Calculated properties

As2 Ga3 P1 in P3m1 by LDA (VWN) → computed E_gap 0.81 eV
Pb2ZrTiO6 in I4mm by LDA → computed E_gap 2.20 eV
spinel CdY2Se4 in Fd-3m, shear strain of +0.75% between the [110] and [001] directions by LDA → computed E_gap 0.38 eV
Li3Ag5O4 in C2/m by r²SCAN → computed E_gap 1.11 eV